DFT results

| formula | functional | d_min(Ag-Ag) [Å] |
|---|---|---|
| Σ5 (430)/(100)[001] asymmetric tilt grain boundary in fcc Ag | r2SCAN meta-GGA | 2.67 |